[PBE] Mg9S8F2 (P-4m2): volume = 18.0 Å3/atom
[r²SCAN+U] Ba2CoRuO6 (P-3m1): volume = 14.0 Å3/atom
[PBE] BaLaTi2O6 (P4/mmm): volume = 12.7 Å3/atom
[r²SCAN+rVV10] ZrS4 (Cmmm): volume = 19.8 Å3/atom
[r²SCAN+rVV10] ordered Zr0.5Ti0.5Te2 (C2/m): volume = 29.1 Å3/atom
[r²SCAN+rVV10] TaMoTe4 (Pmma): volume = 26.2 Å3/atom
[r²SCAN] Cs3AcF6 (R3): volume = 26.9 Å3/atom
[r²SCAN+rVV10] NbSBr (Imm2): volume = 22.4 Å3/atom